Calculated properties

Within r²SCAN+rVV10, the CF3COOH/monoclinic HfO2(-111) adsorption system, bare surface (coverage 0.76 per nm², intact) (remark: at best metastable, as a reacted form is lower in r2SCAN+rVV10; a bond of the surface opens) is found to have a deformation energy of the surface of 1.64 eV, a deformation energy of the adsorbate of 2.26 eV, an interaction energy of the deformed adsorbate and surface of -6.22 eV and a nonlocal dispersion term of the adsorption energy of -0.38 eV.